We ran HSE06 on the (P_Si + C_N) complex in β-trisilicon tetranitride [#176] (charge -1, spin 1/2, on the N site with 3 Si at a mean 1.74 Å, about Cs symmetry, nucleus: P with 1 C at 1.71 Å and 3 N at 1.73 to 1.82 Å, part of the defect and with the most spin) (remark: this charge is never the stable one; the isotropic part lacks core polarization) and found that its ³¹P A-tensor principal component of least magnitude is 2750 MHz, its ³¹P A-tensor principal component of second-largest magnitude is 2797 MHz and its ³¹P HFC A_zz (principal value of largest magnitude) is 3110 MHz. When tetragonal (P42/nmc) Hf0.5Zr0.5O2 with Ge on 9.38% of the cation sites (stress-free, one quasi-random Zr15Hf14Ge3O64 cell) is calculated with PBEsol (remark: not checked against measurements), the pseudocubic short-axis length is 5.038 Å, the intermediate-length cell edge in the pseudocubic setting is 5.044 Å and the longest pseudocubic axis is 5.190 Å. We ran RPBE-D3//r2SCAN+rVV10 on B(OEt)3 adsorbed on α-cristobalite SiO2(101) with 4.9 single silanols per nm² (coverage 0.61 per nm², intact) (remark: the same calculation in r2SCAN+rVV10 missed its lab check) and found that its adsorption energy (negative if bound) is -0.88 eV. We ran B2GP-PLYP-D3(BJ)//ωB97X-D3(BJ) on the gas-phase dissociative electron attachment e⁻ + tmeda → (CH3)2NCH2CH2N(CH2)CH3⁻ + H (parent molecule: tetramethylethylenediamine) (remark: not checked against measurements) and found that its minimum energy thermochemically required for the reaction at 0 K is 4.00 eV. We ran harmonic transition-state theory on rev-vdW-DF2 on CH3N(a) → CH3(a) + N(a) on the Si-terminated (111) face of CoSi2 (remark: this method missed its lab check on barriers; the surface itself rearranges; a lower minimum than the products' lies just after the saddle) and found that its log10 of the reverse rate constant in s⁻¹ at 300 °C, per site at unit coverages is -4.3. We ran DD-PBE0 on the N_O defect in amorphous InGaZnO4 (at an O site originally bonded to Ga at 1.81 Å, Zn at 2.00 Å, In at 2.10 Å) (remark: a learned potential made the glass; not checked against measurements, and a related check on crystals missed; one site in one model) and found that its reaction energy for filling the oxygen vacancy with ½N2 (charge state 0 → -1, Fermi level at the CBM, negative if favorable) is 0.32 eV and its reaction energy for filling the oxygen vacancy with ½N2 (charge state +2 → -1, Fermi level at the CBM, negative if favorable) is -0.46 eV. When NH2NH adsorbed on Mo(110) precovered with 7.1 F per nm² (1.12 nm² cell) is calculated with rev-vdW-DF2 (remark: the layer rearranges into a higher form than its reference, and a lower one may exist), the d_min(N–Mo), adsorbate N to surface Mo is 2.16 Å, the d(N–H) in the adsorbate is 1.03 Å and the intramolecular N–N bond length of the adsorbed species is 1.45 Å. When an N atom (bonded to 1 N at 1.37 Å and 3 Ti at 2.06 to 2.08 Å; bonded to the added N; in the electrode's outer plane) at interstitial N (0.7 Å outside the electrode's outer plane) in a stack of TiN(001)/m-ZrO2(010)/TiN(001) (+5.5 O/nm²) is calculated with PBEsol ΔSCF on r2SCAN geometries (remark: atoms' shifts narrowly missed their lab check; one small model of the interface; includes a wider rearrangement of the stack), the XPS binding energy of N 1s with respect to the Fermi level, calibrated to a single experimental line is 397.56 eV, the N 1s core-level shift relative to the mean binding energy inside the defect-free electrode is 0.16 eV, the initial-state N 1s CLS vs. the mean electrode-interior line without the defect is -0.01 eV and the core-hole relaxation part of the N 1s chemical shift with respect to the average line inside the electrode in the pristine structure is 0.17 eV. We ran harmonic transition-state theory on RPBE//rev-vdW-DF2 on SiHCl3* → SiHCl2* + Cl* on the Si-terminated (10-11) surface of hexagonal MoSi2 (remark: the saddle is mainly another motion than the bond's breaking; further bonds break past the saddle; the reactant is unbound in this method, so this means little) and found that its decadic logarithm of the forward rate coefficient in s⁻¹ at 200 °C is 5.1, its decadic logarithm of the forward rate coefficient in s⁻¹ at 300 °C is 6.3 and its decadic logarithm of the forward rate coefficient in s⁻¹ at 400 °C is 7.1. When Re_Hf in monoclinic hafnium(IV) oxide [#14] (net spin 1 μB at charge -2 and 0 μB at charge -3, in a metastable form at charge -2) is calculated with DD-r2SCAN (remark: one charge is never the lowest (negative U); such barriers missed their lab check, and real ones can be far lower), the classical e⁻ capture barrier (CCD curve crossing, q_initial = -2) is 0.03 eV and the Marcus barrier height for electron trapping at the defect with charge -2 is 0.02 eV. We ran LAK on r2SCAN geometries on an O atom (bonded to 1 In and 2 Ga; 3.39 Å from the defect) at an O vacancy (charge +2; the missing O was bonded to 2 In and 2 Ga; nearest metals Ga at 2.0 Å, In at 2.4 Å, In at 3.0 Å, Ga at 3.1 Å and In at 3.3 Å) in amorphous In-Ga mixed oxide with a molar In-to-Ga ratio of 1:5 (remark: such values missed their lab check; a learned potential made the glass; includes a lasting rearrangement of the glass) and found that its ¹⁷O quadrupolar coupling constant C_Q is 5.31 MHz. We ran r2SCAN on the γ-line for a rigid shift of 1/3[20-2-1] on the (01-12) plane of gallium sesquioxide (Ga2O3) [#167] (between atomic planes 1.43 Å apart) (remark: not checked against measurements) and found that its γ_us (normal relaxation only) is 3517 mJ/m², its fractional slip displacement at the energy maximum, relaxed only along the plane normal is 0.71 and its ideal shear strength (atoms relaxed only normal to the slip plane) is 34.52 GPa. We ran ωB97M-V/SMD//B3LYP-D4 with no outer waters on aqueous [InCl2(OH)(H2O)3] (octahedral, singlet) and found that its HOMO energy level (E_HOMO) is -10.148 eV, its LUMO eigenvalue (state may have diffuse character) is 0.130 eV, its ΔG_solv (implicit solvent) is -194.2 kJ/mol and its molecular dipole moment is 15.47 D. When wurtzite Al0.75Sc0.25N with 2.08% Ca and 2.08% Hf on the cation sublattice (stress-free, one quasi-random Al34Sc12HfCaN48 cell) is calculated with r2SCAN+rVV10, the open-circuit LA velocity along c, v_L^D is 8.99 km/s. We ran RPBE-D3//r2SCAN+rVV10 on atomic N adsorbed on hydroxylated wurtzite ZnO(0001), with 5.6 bridging OH per nm² (coverage 0.92 per nm²) (remark: not checked against measurements; the slab has an unscreened polarization field; a bond of the surface opens) and found that its adsorption energy (negative if bound) is -2.10 eV and its E_ads (vs. ½ N2) is 2.96 eV. We ran ωB97M(2)//PBE0-D3(BJ) on the gas-phase reaction Al(N(CH3)2)2(Me-amd) → AlH(N(CH3)2)(Me-amd) + CH3NCH2 (Me-amd: N,N'-dimethylacetamidinate) (remark: not checked against measurements) and found that its molar reaction enthalpy at 298 K is 163.1 kJ/mol. When CH3CH2I adsorbed on the Cu(111) surface is calculated with detailed balance with unit sticking on r2SCAN+rVV10//rev-vdW-DF2 (remark: the same calculation in rev-vdW-DF2 missed its lab check on binding energies), the log10(k_d/s⁻¹) for desorption at 200 °C is 7.2, the log10(k_d/s⁻¹) for desorption at 300 °C is 8.7 and the log10(k_d/s⁻¹) for desorption at 400 °C is 9.7. We ran rev-vdW-DF2 on CH2C(C)C(C)CHCHC* → CH2C(C)CCHCHC* + C* on Ru(0001) (remark: not checked against measurements) and found that its ΔE_r (each adsorbed species calculated separately) is 0.33 eV. When the first transition state in the aqueous cleavage of the Si-O bond of SiH2(OSiH3)-OSiH3 (a cluster model of hydrogen silsesquioxane) by water (helped by H3PO4) (3 further explicit waters, etchant at 1 mol/L, associative path; at this point: Si-O forms and 3 H transfers) is calculated with ωB97M-V/SMD//B3LYP-D4, the Si–O(leaving group) Wiberg bond index is 0.46, the IAO charge on the central Si atom is 1.33 e, the net atomic charge of the leaving O from IAO population analysis is -0.98 e and the Wiberg bond index of the forming Si–O bond is 0.50. We ran PBE0-D3(BJ) on r2SCAN+rVV10 geometries on the reaction Hf-O + NH3 → Hf-NH2 + H-O of one molecule with one Hf-O bond in a-HfSiO4 (lowest found in a search over such bonds) (remark: the same calculation in r2SCAN+rVV10 missed its lab check on reaction energies; a learned potential made the glass; the search is unsure in glasses with a metal; the attacked bond doesn't fully break) and found that its reaction energy ΔE referenced to the isolated molecule and the bare glass, negative if favorable is -1.10 eV. When N_O in monoclinic zirconium(IV) oxide (on the 4e site with 3 Zr + 1 O neighbours at a mean 2.21 Å) is calculated with r2SCAN with HSE06 band edges (remark: an unsure finite-size correction; the carriers may be the host's own; a charge may not be stable; the host's gap may be too narrow; this method missed its lab check), the E(+5/+4) - E_VBM is 0.44 eV and the E_CBM - E(+5/+4) is 4.76 eV. We ran DD-r2SCAN on In_Si in elemental silicon (Si) (net spin 1 μB at charge 0 and 0 μB at charge -1) (remark: depends on the cell's size; from an extrapolated curve; such barriers missed their lab check, and real ones can be far lower) and found that its classical barrier for hole capture at charge state -1 (configuration-coordinate diagram) is 0.22 eV. When an O atom (bonded to 1 In and 2 Ga; 3.72 Å from the defect) at interstitial H (charge -1; as a hydroxyl; nearest metals Ga at 2.4 Å, In at 2.6 Å, In at 2.6 Å, Ga at 2.8 Å and In at 2.9 Å) in amorphous In-Ga mixed oxide with a molar In-to-Ga ratio of 2:1 is calculated with r2SCAN (remark: such values missed their lab check; a learned potential made the glass; metals trap two of the electrons, and in HSE06 such forms are almost never as stable as charge +1), the ¹⁷O quadrupolar coupling constant C_Q is 5.16 MHz and the EFG asymmetry parameter η is 0.47. We ran HSE06 at r2SCAN's lattice on Si_i in 4H-carborundum [#186] (4H polytype, charge -2, C1 symmetry) (remark: further local modes may be missing) and found that its ⟨d(Si–C)⟩ over 2 C neighbors of the defect Si is 1.858 Å.